| compound | space group | case | functional | formation energy [eV] |
|---|---|---|---|---|
| WC-type NbN | P-6m2 | neutral N interstitial, 54-atom cell, Nb-rich | DFT (PBE) | 6.34 |